First-principles data

Crystal  Case  Theory  Remark  Shift in C 1s binding energy from that of C bonded to 3 H and N in tris(dimethylamido)cyclopentadienylzirconium vapour [eV]
α-cristobalite SiO2(101) slab with single (Q3) silanols at a coverage of 4.9 nm⁻²  C atom (in C7H12NZr; bonded to 3 H and N; one of 2 alike) of the adsorbed product of the step O-Zr(C5H5)(NMe2)2* → O-ZrH(C5H5)(NMe2)* + MeN=CH2 (earlier: ZrCp(NMe2)3 binds at O-H and loses NMe2 as HNMe2), surface coverage 0.61 nm⁻²  r2SCAN ΔSCF on r2SCAN+rVV10 geometries  not checked against measurements; the product may have lower forms  0.11